DFT results

ordered W<sub>0.6</sub>Mo<sub>0.4</sub> [No. 69] was studied in GGA-PBE, where its electronic density of states near the Fermi level (within about 0.2 eV) equals 0.517 states/eV per atom.
Within PBE+D3(BJ), TaSTe [No. 160] is found to have an electronic density of states near the Fermi level (within about 0.2 eV) of 0.970 states/eV per atom and a mean Fermi velocity ⟨v<sub>F</sub>⟩ of 2.186 10⁵ m/s.
The (11-20) surface of CrMoCN [P3m1] (8.4 Å film) was studied in GGA-PBE (remark: doubtful), where its electronic density of states near the Fermi level (within about 0.2 eV) equals 0.536 states/eV per atom.
A (11-20) slab of FePd (iron palladium) [No. 166] (8.0 Å film) was studied in LDA, where its electronic density of states near the Fermi level (within about 0.2 eV) equals 0.847 states/eV per atom, its spin polarization near the Fermi level equals -69.89 % and its largest local spin magnetic moment μ<sub>spin</sub> equals 3.055 μB.
the VTaC<sub>2</sub>(10-10) surface [No. 166] (3.6 Å film) was studied in GGA-PBE, where its electronic density of states near the Fermi level (within about 0.2 eV) equals 0.600 states/eV per atom.
Within LDA, the (11-20) surface of CoAuSi4 [R-3m] (5.9 Å film) is found to have an electronic density of states near the Fermi level (within about 0.2 eV) of 0.451 states/eV per atom.
The (111) surface of Pd [Fm-3m] (13.4 Å film) was studied in GGA-PBE, where its electronic density of states near the Fermi level (within about 0.2 eV) equals 2.321 states/eV per atom.
CuPt-ordered GaAs<sub>0.5</sub>Sb<sub>0.5</sub> [No. 160] was studied in PBE+D3(BJ) (remark: doubtful), where its electronic density of states near the Fermi level (within about 0.2 eV) equals 0.029 states/eV per atom.
A (10-10) slab of lithium-intercalated graphite (LiC<sub>6</sub>) (3.7 Å film) was studied in r²SCAN, where its electronic density of states near the Fermi level (within about 0.2 eV) equals 0.164 states/eV per atom.
Within GGA-PBE, the HfZr<sub>2</sub>CN<sub>2</sub>(10-10) surface [No. 164] (8.4 Å film) is found to have an electronic density of states near the Fermi level (within about 0.2 eV) of 0.337 states/eV per atom.
A (11-20) slab of AlB<sub>2</sub> (aluminum diboride) [No. 191] (7.5 Å film) was studied in LDA, where its electronic density of states near the Fermi level (within about 0.2 eV) equals 0.176 states/eV per atom.
Within GGA-PBEsol, a (001) film of TiSi (about 10 Å thick, with Cu for the outermost Si) is found to have an electronic density of states near the Fermi level (within about 0.2 eV) of 0.896 states/eV per atom, a spin polarization near the Fermi level of 6.94 % and a largest local spin magnetic moment μ<sub>spin</sub> of 0.522 μB.
A 2D form of HfZrSe<sub>2</sub>Te<sub>2</sub> [No. 6] (3 layers) was studied in PBE+D3(BJ) (remark: doubtful: the k-mesh, or the interpolation on it, may be too coarse), where its electronic density of states near the Fermi level (within about 0.2 eV) equals 0.202 states/eV per atom.
MnVP<sub>2</sub> [No. 31] was studied in AM05, where its electronic density of states near the Fermi level (within about 0.2 eV) equals 0.751 states/eV per atom.
ordered Zr<sub>0.5</sub>Ti<sub>0.5</sub>Si [No. 11] was studied in r²SCAN, where its electronic density of states near the Fermi level (within about 0.2 eV) equals 0.262 states/eV per atom.
Within revPBE, the W<sub>6</sub>Mo(110) surface [No. 12] (13.0 Å film) is found to have an electronic density of states near the Fermi level (within about 0.2 eV) of 0.657 states/eV per atom.